Simulation summary

compound, space group, system, theory, formation enthalpy [eV atom⁻¹]
TaAgCu2 intermetallic, "I4/mmm, tetragonal", -, r2SCAN, 0.24
gadolinium iridium rhodium carbide Gd2Ir3Rh3C2, "R-3m, rhombohedral", 2 + 2 superlattice, PET-OMat-S (machine-learned potential), -0.36